At the optB88-vdW//r2SCAN+rVV10 level, the reaction Mo(CO)6 → Mo(CO)5* + CO* at a full inhibitor layer of benzenethiol (bound by PhSH → C6H5S* + ½ H2; 2.8 per nm²) on clean TiN(100) (1.78 nm² supercell) (remark: not checked against measurements; the inhibitors move aside, over an unknown barrier) shows an adsorbed-product state energy with respect to the isolated reactants of 0.01 eV. According to rev-vdW-DF2//r2SCAN+rVV10, the reaction O-H* + Ru(EtCp)2 → O-Ru(EtCp)* + EtCpH (Ru(EtCp)2 = bis(ethylcyclopentadienyl)ruthenium) on monoclinic HfO₂(001) (aminated, bridging NH₂: 3.8 nm⁻², bridging OH: 3.8 nm⁻²) (1.06 nm² supercell) (remark: not checked against measurements; the slab has a lower form) has an adsorbed-product state energy with respect to the isolated reactants of 0.71 eV, a reaction energy from the separated reactants to the separated products of 1.51 eV and an E_des of the gaseous product of 0.80 eV. At the optB88-vdW//r2SCAN+rVV10 level, the reaction [C2H3O2]* + Ru(acac)2(CO)2 → [C2H3O2]Ru(acac)2(CO)* + CO (Ru(acac)2(CO)2 = bis(acetylacetonato)dicarbonylruthenium) at a full inhibitor layer of acetic acid (bound by AcOH → C2H3O2* + ½ H2; 7.6 per nm²), less one molecule per cell, on clean ruthenium (0001) surface (1.57 nm² supercell) (remark: not checked against measurements) shows an adsorbed-product state energy with respect to the isolated reactants of 0.82 eV. At the transition-state theory on rev-vdW-DF2//r2SCAN+rVV10 level, the reaction O-H* + HfCl4 → O-HfCl3* + HCl at a full inhibitor layer of (dimethylamino)dimethyl(octyl)silane (bound by SiMe2(nOct)(NMe2) + H* → SiC10H23* + C2H7N; 2.8 per nm²), less one molecule per cell, on non-crystalline SiO₂ with 4.1 surface OH groups per square nanometer (surface cell area 1.45 nm², p = 10 Pa) (remark: not checked against measurements; an unconfirmed saddle; one patch of a glass that a learned potential made; the reference layer relaxed to a lower form; the slab has a lower form; with estimated vibrations) shows an Arrhenius activation energy at 250 °C, relative to the adsorbed state of 0.82 eV, a lg(k/s⁻¹) for the reaction starting from the adsorbed state, 250 °C of 5.2, a decadic logarithm of the reverse reaction rate constant, k in s⁻¹, at 250 °C of 12.2 and a base-10 logarithm of the reactive sticking coefficient, 250 °C of -5.3. According to transition-state theory on optB88-vdW//r2SCAN+rVV10, the reaction [C2H5S]* + Ru(EtCp)2 → EtCp* + [C2H5S]Ru(EtCp) (Ru(EtCp)2 = bis(ethylcyclopentadienyl)ruthenium) at a full inhibitor layer of ethanethiol (bound by EtSH → C2H5S* + ½ H2; 6.1 per nm²) on clean copper (111) surface (surface cell area 1.48 nm², p = 10 Pa) (remark: not checked against measurements; a higher saddle may lie on the way; a surface atom is drawn up, over an unknown barrier; an inhibitor lifts off the surface, over an unknown barrier; from a constrained structure, not a true saddle; with estimated vibrations) has a base-10 logarithm of the reactive sticking coefficient, 250 °C of -34.9.